Calculated properties

* rhombohedral MoAl4 (space group R-3m, rhombohedral): MACE-MPA-0 (machine-learned potential) (remark: without LO-TO splitting) top zone-centre optical mode 264 cm⁻¹
* tetragonal MgScGa6 (space group P4/mmm, tetragonal): MACE-MPA-0 (machine-learned potential) (remark: without LO-TO splitting) top zone-centre optical mode 227 cm⁻¹